DFT results

Calculations on dichlorobis(cyclopentadienyl)hafnium adsorbed on a full inhibitor layer of (dimethylamino)trimethylsilane (bound by SiMe3(NMe2) + H* → SiC3H9* + C2H7N; 2.8 per nm²) on amorphous SiO2 surface bearing 4.1 OH groups per nm² (1.45 nm² supercell, gas pressure 10 Pa) with transition-state theory on HSE06-D3(BJ)//r2SCAN+rVV10 (remark: not checked against measurements; one patch of a glass that a learned potential made; the slab has a lower form; with estimated vibrations) yield a log₁₀ of the equilibrium fractional surface coverage of the undissociated molecule at 250 °C, reactions excluded of -7.6.